Calculated properties

## VMnGa5 (space group Cmmm), (110) surface
r2SCAN results
WF: 4.40 eV

## Cr₉FeB₆ (space group I4/m)
r2SCAN+DMFT at 600 K with a fixed double counting, paramagnetic results
DMFT gap in the paramagnetic phase: 0.0 eV
m*/m_band (DMFT): 1.36
DMFT Sommerfeld coefficient per mole of formula units: 38.6 mJ/(mol K²)
largest single-axis instantaneous local moment from dynamical mean-field theory: 1.90 μ_B
max. long-lived local moment mz (DMFT, PM phase): 0.54 μ_B

## LiZn2InSe4 (space group I-42m)
r2SCAN+rVV10 results
mass per unit volume: 4.93 g/cc
E_hull (compound itself excluded from the hull): 7 meV/atom
cohesive energy per atom: 3.23 eV/atom

## MoO₃ (space group R3m)
r2SCAN results
formation enthalpy: -2.05 eV/atom
expt.: MoO3 (Pnma): formation enthalpy -755.3 kJ/mol (298 K)